* thallium cerium scandium sulfide Tl3CeSc2S6 [C2/m]: r²SCAN+rVV10 valence-band separation E_v1 − E_v2 within the VBM spin channel 0.88 eV, absolute VBM↑–VBM↓ separation 0.85 eV